{"formula": "ZnGaAsS", "sg": "R3m, #160", "case": "Ge on the Ga site, on 1 of 13 sublattice sites", "xc": "HSE", "remark": "doubtful: it includes the strain energy of another functional's geometry", "substitution energy E_sub [eV]": 2.19}
{"formula": "RuAl2", "sg": "I4/mmm, #139", "case": "Hf on the Ru site, on 1 of 9 sublattice sites", "xc": "GGA-PBEsol", "remark": "doubtful", "total magnetic moment per cell [μB]": 0.329, "maximum local spin moment [μB]": 0.081}